Calculated properties

| Formula | Space group | System | Functional | Remark | Result |
|---|---|---|---|---|---|
| Hf2Ti2NbN5 | R3m, no. 160 | neutral V_N center (site 1 of 5), supercell size: 40 atoms | DFT (r2SCAN) | - | density of states within about 0.4 eV of the Fermi energy 0.363 states/eV per atom |
| ordered Ga0.5Al0.5N | Cm, no. 8 | neutral V_N center (site 3 of 6), 24-atom host supercell, chemical potentials taken from the elemental phases | DFT (LDA) | doubtful: it includes the strain energy of another functional's geometry | E_f 5.6 eV |
| AlB3N4 | P3m1 | - | DFT-PBE | - | lattice parameter a 2.706 Å; c-axis length 8.972 Å; crystallographic density D_x 3.370 g cm⁻³; mean NN distance 1.590 Å; smallest interatomic separation 1.528 Å |
| CdMnCl4 | P2/m, no. 10 | two-dimensional crystal, 1-layer slab | rev-vdW-DF2 | - | mean NN distance 2.559 Å; distance between the outermost atomic planes 2.889 Å; lattice parameter a 3.744 Å; b-axis lattice constant 6.522 Å |
| Sn3SiGeC3 | R3m | - | PET-OMat-S (machine-learned potential) | - | formation energy from the elements 0.7 eV/atom |
| ordered W0.5Mo0.5Si2 | - | slab cut parallel to the (010) plane, t_film ≈ 8 Å, surface ∥ parent {001}_tet, As replacing the outermost Si | RPBE | doubtful | density of states within about 0.2 eV of the Fermi energy 0.754 states/eV per atom |
| laurionite-type HPbOBr(100) surface | - | 3.6 Å thick film | LAK | - | IP 6.3 eV |
| TeSe | P2, no. 3 | neutral V_Se center (next to 1 Se and 1 Te), 24-atom supercell, Se-rich conditions | r2SCAN+D4 | doubtful: it includes the strain energy of another functional's geometry | E_f 1.1 eV |
| ordered NbAs0.5P0.5(010) surface | Imm2, no. 44 | 3.4 Å thick film | DFT-PBE | - | electron affinity χ 4.8 eV |
| InGaAl2O6 | R3 | Pb substituting for Al (site 2 of 2), 1 in 8 | DFT-PBEsol | - | net spin magnetisation per cell 0.926 μ_B; maximum site-projected spin moment 0.205 μ_B |
| Ga2NP | P3m1 | (11-20) surface, 7.1 Å film | DFT-PBEsol | doubtful: it includes the strain energy of another functional's geometry | surface energy σ 0.4 J m-2 |
| In2AlP2As(11-20) surface | P3m1, no. 156 | 6.2 Å thick film | PW91 | - | computed electronic band gap 0.7 eV |
| LiGaAsI | R3m, no. 160 | neutral V_As center, 28-atom host supercell, chemical potentials taken from the elemental phases | DFT-PBE | - | E_f 2.7 eV |
| NiAs2 | - | slab cut parallel to the (111) plane, thickness t ≈ 10 Å | DFT-PBE | doubtful | density of states within about 0.2 eV of the Fermi energy 0.454 states/eV per atom |
| Na2CuF4 | P21/c, no. 14 | - | DFT (r2SCAN) | - | formation energy from the elements -2.5 eV/atom |
| Co2Ni | P-3m1, no. 164 | - | MEAM (force field) | - | bulk modulus 207 GPa |
| ordered Sn0.25Si0.25Ge0.5(10-10) surface | P63mc, no. 186 | film thickness: 14.3 Å, termination: H | BLYP | - | computed direct band gap 0.277 eV |
| fcc Ru(110) surface | - | 9.4 Å thick film | DFT-PBE | - | mean NN distance 2.590 Å; vertical distance between the film's topmost and bottommost nuclei 7.813 Å; smallest interatomic separation 2.554 Å |
| Ti2HfCN2 | P3m1, no. 156 | Nb_Ti center (next to 6 N), 25% Nb doping, +1% biaxial strain in the (0001) plane | DFT-PBEsol | - | density of states within about 0.4 eV of the Fermi energy 0.352 states/eV per atom |
| Tl2SiF6 | Fm-3m, no. 225 | neutral V_Tl center, supercell size: 36 atoms | r2SCAN+rVV10 | - | net spin magnetisation per cell 1 μ_B; maximum site-projected spin moment 0.378 μ_B |
| MgCd2SeTe2(010) surface | Cm, no. 8 | 11.2 Å thick film | DFT (r2SCAN) | - | surface energy σ 0.3 J m-2 |
| ScInO3 | R3c, no. 161 | - | DFT-PBE | - | longitudinal sound velocity v_l (polycrystalline) 6.768 km/s; polycrystalline transverse sound velocity 3.513 km/s; elastic Debye temperature θ_D 503.4 K |
| GeSb4Te4 | P-3m1, no. 164 | Bi_Sb center (6-fold site), on 1 of 16 sublattice sites | PET-OMAD-S (machine-learned potential) | - | substitution energy -0.2 eV |
| antifluorite Li2S | Fm-3m | Cd substituting for Li, 1 in 32 | DFT (r2SCAN) | - | lattice parameter a 5.746 Å; ⟨d⟩ from the doped site to its 4 NNs 2.716 Å; volume change per atom 2.922 % |
| In3Ga3PAs5 | Pmm2 | neutral As vacancy (site 1 of 3), 24-atom cell | WC | doubtful: the moment doesn't fit the electron count, so bands are partly filled on this k-mesh | net spin magnetisation per cell 0.636 μ_B; maximum site-projected spin moment 0.058 μ_B |
| Ni2B(101) surface | I4/mcm, no. 140 | 8.1 Å thick film | DFT (LDA) | - | density of states within about 0.2 eV of the Fermi energy 0.638 states/eV per atom |
| tetrataenite (NiFe) | - | (110)-oriented surface, 3.5 Å thick film | PET-OMat-S (machine-learned potential) | - | surface energy σ 2.4 J m-2 |
| cubic K2Sn2O3 | - | Bi_Sn center, on 1 of 8 sublattice sites | DFT-PBEsol | - | substitution energy 1.8 eV |
| Ti3Pd5 | P4/mmm, no. 123 | - | DFT-PBE | - | density of states within about 0.4 eV of the Fermi energy 0.805 states/eV per atom |
| CeFeNiSi(001) surface | Cmcm, no. 63 | 4.0 Å thick film | DFT-PBE | - | work function φ 3.8 eV |
| TiAl2(001) surface | I41/amd, no. 141 | 18.1 Å thick film | DFT-PBEsol | - | electronic DOS g(E_F) 0.377 states/eV per atom |
| LaScIr4 | F-43m, no. 216 | neutral V_Sc center, supercell size: 24 atoms | DFT-PBEsol | - | average outward displacement of the defect's nearest neighbors 0.017 Å; largest displacement magnitude among host-lattice atoms 0.308 Å |